Computed values

Crystal; Symmetry; System; Theory; Remark; Result
RhPt₆Ge(010) slab; Cmcm, No. 63; -; DFT (r2SCAN); -; surface energy 1.69 J/m2
Ca₅Nb₃₅C₃₉; P4/m, No. 83; -; DFT (LDA); -; theoretical band gap 0.00 eV
Mg3NiTi4O12; R-3; -; DFT (r2SCAN); -; volume 10.2 Å³/atom
Cu₂₄AsSe₉S₂(001) slab; P1, No. 1; slab: large; RPBE; relaxed again to a volume 9% larger than its try's; "adsorption energy of H by RPBE 0.67 eV; adsorption energy of CO by RPBE -0.42 eV; adsorption energy of H less that of CO by RPBE 1.09 eV"